Calculated properties

Q: What does rMGGAC give for MoIr2 in P6/mmm?
A: The density of states within about 0.2 eV of the Fermi level is 0.991 states/eV per atom and the mean Fermi velocity is 5.084 10⁵ m/s.

Q: What does PBEsol give for rhombohedral Sc4Co2NiZn intermetallic in R-3m (uniaxial strain ε = +3% along [1-100])?
A: The density of states within about 0.2 eV of the Fermi level is 0.705 states/eV per atom, the energy relative to the unstrained cell is 5.152 meV/atom and the uniaxial stress, positive in tension is 3.434 GPa.

Task: estimate the r²SCAN+D3(BJ) result for orthorhombic Ca2In intermetallic in Cmcm (pressurized to 1.5 GPa) (remark: doubtful).
Answer: density of states within about 0.2 eV of the Fermi level 0.652 states/eV per atom

Q: What does LDA give for orthorhombic CrB?
A: The density of states within about 0.2 eV of the Fermi level is 0.645 states/eV per atom and the mean Fermi velocity is 3.508 10⁵ m/s.

Task: estimate the r²SCAN+rVV10 result for orthorhombic K2In2O2TeS in Pmm2.
Answer: density of states within about 0.2 eV of the Fermi level 0.169 states/eV per atom

Q: What does PBEsol give for La2Zn5Al3 in P-4m2 (at 1.5 GPa) (remark: doubtful)?
A: The density of states within about 0.2 eV of the Fermi level is 0.387 states/eV per atom.

Task: estimate the PBEsol result for tetragonal InIrLi2 intermetallic in I4/mmm (remark: doubtful).
Answer: density of states within about 0.2 eV of the Fermi level 0.375 states/eV per atom and mean Fermi velocity 7.184 10⁵ m/s

Task: estimate the HSEsol result for rhombohedral TaWCo3Cu intermetallic in R3m.
Answer: density of states within about 0.2 eV of the Fermi level 0.520 states/eV per atom, spin polarisation near the Fermi level -10.34 % and largest spin moment on one atom 2.161 μB

Q: What does PBEsol give for cubic ordered Nb3Al0.5Ga0.5 in Pm-3?
A: The density of states within about 0.2 eV of the Fermi level is 1.392 states/eV per atom.

Q: What does MS0 give for tetragonal Ti3Co4Al intermetallic in P4/mmm?
A: The density of states within about 0.2 eV of the Fermi level is 0.342 states/eV per atom, the spin polarisation near the Fermi level is 88.43 % and the largest spin moment on one atom is 1.225 μB.

Q: What does r²SCAN+SOC give for orthorhombic Sc2PSe in Pmmn (under biaxial strain of +1.5% in the (001) plane, other dimensions fixed)?
A: The density of states within about 0.2 eV of the Fermi level is 0.355 states/eV per atom.

Task: estimate the BEEF-vdW result for rhombohedral CoAgCu3 intermetallic in R3m (-1% biaxial strain parallel to (0001)).
Answer: density of states within about 0.2 eV of the Fermi level 0.542 states/eV per atom, spin polarisation near the Fermi level -45.66 %, largest spin moment on one atom 1.720 μB, energy relative to the unstrained cell 2.320 meV/atom and mean in-plane stress, positive in tension -2.755 GPa

Task: estimate the r2SCAN result for hexagonal SrAuAs (strontium gold arsenide) in P-6m2 (pressurized to 1 GPa).
Answer: density of states within about 0.2 eV of the Fermi level 0.053 states/eV per atom

Q: What does LDA give for hexagonal Ni2B (nickel boride) in P63/mmc?
A: The density of states within about 0.2 eV of the Fermi level is 0.617 states/eV per atom.

Q: What does v2-sregTM give for Mo2GaC MAX phase in P63/mmc?
A: The density of states within about 0.2 eV of the Fermi level is 0.570 states/eV per atom.

Task: estimate the vdW-DF2 result for trigonal Pd2In3 intermetallic in P-3m1 (-3% biaxial strain parallel to (10-10)).
Answer: density of states within about 0.2 eV of the Fermi level 0.306 states/eV per atom